| formula | space group | case | method | remark | result |
|---|---|---|---|---|---|
| HfO₂ | Pca2₁ | Si_{Hf}–Sc_{Hf} pair, charge -2, spin 1/2, about C1 symmetry, nucleus: O with 1 Si at 1.70 Å and 2 Hf at 2.09 to 2.24 Å, 1.7 Å from the atom with the most spin | HSE06 | the electron may be partly the host's own | isotropic ¹⁷O hyperfine coupling a -38.7 MHz; axial ¹⁷O hyperfine coupling b (A∥ = a + 2b) -6.53 MHz; net spin on the atom (in its Voronoi cell) 0.040 electrons; net s spin on the atom (in its PAW sphere) 0.004 electrons; net p spin on the atom (in its PAW sphere) 0.028 electrons |
| baddeleyite (ZrO₂) | - | Ir_{Zr} center, charge +2, spin 3/2, about C1 symmetry, nucleus: O with 1 Ir at 1.93 Å and 2 Zr at 2.14 Å, 1.93 Å from the atom with the most spin | PBEsol on HSE06 geometries | - | isotropic ¹⁷O hyperfine coupling a -2.82 MHz; axial ¹⁷O hyperfine coupling b (A∥ = a + 2b) -5.12 MHz; quadrupole coupling eQVzz/h of ¹⁷O -4.65 MHz; net spin on the atom (in its Voronoi cell) 0.135 electrons |
| monoclinic Ga₂O₃ | - | Zr_{Ga}–Fe_{Ga} pair, charge +1, spin 5/2, on the Ga site with 6 O at a mean 2.00 Å and the Ga site with 6 O at a mean 2.00 Å, about C1 symmetry, nucleus: O with 3 Ga at 1.87 to 2.09 Å and 1 Fe at 2.05 Å, 2.05 Å from the atom with the most spin | DD-PBE0 on HSE06 geometries | - | isotropic ¹⁷O hyperfine coupling a -10.7 MHz; axial ¹⁷O hyperfine coupling b (A∥ = a + 2b) -2.90 MHz; quadrupole coupling eQVzz/h of ¹⁷O -2.54 MHz; net spin on the atom (in its Voronoi cell) 0.090 electrons |
| alpha-Al2O3 | R-3c | F on O's site next to Zn on Al's site, charge -1, spin 1/2, about C1 symmetry, nucleus: O with 3 Al at 1.81 to 1.90 Å and 1 Zn at 1.93 Å, 1.93 Å from the atom with the most spin | r2SCAN on HSE06 geometries | this charge is never the stable one; in a test radical the isotropic part was over 25% off the all-electron value | isotropic ¹⁷O hyperfine coupling a -71.6 MHz; axial ¹⁷O hyperfine coupling b (A∥ = a + 2b) -6.81 MHz |
| HfZrO₄ | Pc | W_{Hf}–Ga_{Hf} pair, polar orthorhombic phase, Hf and Zr in alternate (001) planes, charge -2, spin 3/2, about C1 symmetry, nucleus: O with 1 Hf at 2.03 Å and 2 Zr at 2.03 to 2.15 Å, 2.86 Å from the atom with the most spin | PBEsol on HSE06 geometries | - | isotropic ¹⁷O hyperfine coupling a -8.21 MHz; axial ¹⁷O hyperfine coupling b (A∥ = a + 2b) -0.86 MHz; quadrupole coupling eQVzz/h of ¹⁷O 0.86 MHz; net spin on the atom (in its Voronoi cell) 0.036 electrons |
| tetragonal SrTiO3 | I4/mcm | W on Ti's site, charge +1, spin 1/2, about C1 symmetry, nucleus: O with 1 W at 1.94 Å, 1 Ti at 2.01 Å and 2 Sr at 2.72 to 2.74 Å, 1.94 Å from the atom with the most spin | HSE06 | some of the distortion may be the host's own | isotropic ¹⁷O hyperfine coupling a 2.79 MHz; axial ¹⁷O hyperfine coupling b (A∥ = a + 2b) -3.65 MHz; quadrupole coupling eQVzz/h of ¹⁷O -1.54 MHz; field-gradient asymmetry η 0.25; net spin on the atom (in its Voronoi cell) 0.034 electrons; net p spin on the atom (in its PAW sphere) 0.006 electrons |